DFT results

GFN1-xTB (tight binding) predicts that a neutral missing silicon atom (v(Si)) (site 4 of 5) in GeSi₅ (P3m1, #156) (24-atom cell) has a calculated ε(lowest unoccupied) − ε(highest occupied) of 0.000 eV.
LDA gives a zinc atom occupying a mercury lattice site (Zn(Hg)) in PbHgSTe (R3m, #160) (1 in 8) a calculated ε(lowest unoccupied) − ε(highest occupied) of 0.000 eV.
rev-vdW-DF2 predicts that neutral sulfur on the tungsten site (S(W)) in WMoSSe₃ (P3m1, #156) (24-atom cell) has a calculated ε(lowest unoccupied) − ε(highest occupied) of 0.000 eV.
HSE06 predicts that neutral chromium on the manganese site (Cr(Mn)) in MnCr₂S₄ (I4₁/amd, #141) (28-atom cell) (remark: doubtful: the step to a band edge, which was taken from another method's bands, may not hold here) has a calculated ε(lowest unoccupied) − ε(highest occupied) of 0.000 eV.
SCAN gives In₅NP₂As₂ (Cm, #8) a calculated ε(lowest unoccupied) − ε(highest occupied) of 0.000 eV.
RPBE gives neutral gallium on the sulfur site (Ga(S)) in Ga₄TeSe₂S (P3m1, #156) (32-atom cell) (remark: doubtful: the moment doesn't fit the electron count, so bands are partly filled on this k-mesh) a calculated ε(lowest unoccupied) − ε(highest occupied) of 0.000 eV.
PBEsol predicts that MgCd₂Zn₅O₈ (P3m1, #156) has a calculated ε(lowest unoccupied) − ε(highest occupied) of 0.000 eV.
PBE+D3(BJ) gives neutral arsenic on the gallium site (As(Ga)) in In₂GaSbAs₂ (P3m1, #156) (24-atom cell) a calculated ε(lowest unoccupied) − ε(highest occupied) of 0.000 eV.
LDA (VWN) gives CsCl-type ScRh a calculated ε(lowest unoccupied) − ε(highest occupied) of 0.000 eV.
GFN1-xTB (tight binding) gives a bismuth atom occupying a tin lattice site (Bi(Sn)) in SnSi₇ (Amm2, #38) (1 in 4) a calculated ε(lowest unoccupied) − ε(highest occupied) of 0.000 eV.
PBEsol predicts that In₆PAs₅ (P3m1, #156) has a calculated ε(lowest unoccupied) − ε(highest occupied) of 0.000 eV.
r²SCAN predicts that a neutral missing cadmium atom (v(Cd)) in chalcopyrite CdSnAs₂ (32-atom cell) has a calculated ε(lowest unoccupied) − ε(highest occupied) of 0.000 eV.
PBEsol predicts that a neutral Si vacancy (next to 2 Ge and 2 Si) in SiGe (I-4m2) (30-atom cell) has a calculated ε(lowest unoccupied) − ε(highest occupied) of 0.000 eV.
PBE predicts that a bismuth atom occupying a selenium lattice site (Bi(Se)) (site 4 of 7) in a sheet of Pt₄Se₇Te (1 in 14) has a calculated ε(lowest unoccupied) − ε(highest occupied) of 0.000 eV.
PBE predicts that a neutral missing antimony atom (v(Sb)) (3-fold site) in GeSb₄Te₄ (P-3m1, #164) (36-atom cell) (remark: doubtful: the moment doesn't fit the electron count, so bands are partly filled on this k-mesh) has a calculated ε(lowest unoccupied) − ε(highest occupied) of 0.000 eV.
PBEsol predicts that In₂GaAs₃ (Cm, #8) has a calculated ε(lowest unoccupied) − ε(highest occupied) of 0.000 eV.
HSE06 gives a neutral Si vacancy (site 3 of 5) in GeSi3 (R3) (24-atom cell) (remark: doubtful: the moment doesn't fit the electron count, so bands are partly filled on this k-mesh) a calculated ε(lowest unoccupied) − ε(highest occupied) of 0.000 eV, a total spin magnetic moment of the cell of 1.248 μ_B and a maximum site-projected spin moment of 0.202 μ_B.
PBEsol gives Cd₃In₂SnO₈ (P1, #1) a calculated ε(lowest unoccupied) − ε(highest occupied) of 0.033 eV.
HSE06@PBE predicts that neutral tin on the silicon site (Sn(Si)) (site 1 of 2) in Sn₃GeSi₂N₈ (Pm, #6) (28-atom cell) has a calculated ε(lowest unoccupied) − ε(highest occupied) of 2.243 eV.
r²SCAN gives Ru₄Ge₃Si (R3, #146) a calculated ε(lowest unoccupied) − ε(highest occupied) of 0.186 eV.
PBE gives Ge₂Si (P3m1, #156) a calculated ε(lowest unoccupied) − ε(highest occupied) of 0.132 eV.
r2SCAN+D3(BJ) gives HgZnSe₂ (P3m1, #156) a calculated ε(lowest unoccupied) − ε(highest occupied) of 0.140 eV.
revPBE predicts that a neutral N vacancy (next to 2 Al and 4 Sc) in Sc6InAlN8 (Pmmm) (32-atom cell) has a calculated ε(lowest unoccupied) − ε(highest occupied) of 0.000 eV.
PW91 gives Ge substituting for Al (site 5 of 6) in Al6As4PSb (Cm) (1 in 12) a calculated ε(lowest unoccupied) − ε(highest occupied) of 0.000 eV.
PBE0 predicts that the neutral tungsten self-interstitial (Wᵢ) in WMoS₄ (P-3m1, #164) (36-atom cell) has a calculated ε(lowest unoccupied) − ε(highest occupied) of 0.000 eV.
LAK gives neutral interstitial hydrogen (Hᵢ) in HfTiO₄ (P-42₁m, #113) (24-atom cell) a calculated ε(lowest unoccupied) − ε(highest occupied) of 0.000 eV.
PBEsol predicts that a neutral missing silicon atom (v(Si)) (site 5 of 7) in SnSi₇Ge₈ (P1, #1) (32-atom cell) has a calculated ε(lowest unoccupied) − ε(highest occupied) of 0.000 eV.
PBEsol predicts that neutral selenium on the molybdenum site (Se(Mo)) (next to 3 S and 3 Te) in Mo₂S₂SeTe (P3m1, #156) (24-atom cell) has a calculated ε(lowest unoccupied) − ε(highest occupied) of 0.000 eV.
PBE+D3(BJ) gives Bi substituting for Se (site 1 of 2) in SnSSe (P3m1) (1 in 8) a calculated ε(lowest unoccupied) − ε(highest occupied) of 0.000 eV.
PBEsol predicts that P substituting for O (next to 2 Ti) in BaTiO3 (Amm2) (1 in 18) has a calculated ε(lowest unoccupied) − ε(highest occupied) of 0.643 eV.
LDA predicts that neutral interstitial fluorine (Fᵢ) in In₄PAs₃ (Pmm2, #25) (32-atom cell) has a calculated ε(lowest unoccupied) − ε(highest occupied) of 0.000 eV.
PBEsol gives a phosphorus atom occupying a silicon lattice site (P(Si)) (site 8 of 10) in SnGeSi₁₀ (Cm, #8) (10% P) a calculated ε(lowest unoccupied) − ε(highest occupied) of 0.000 eV.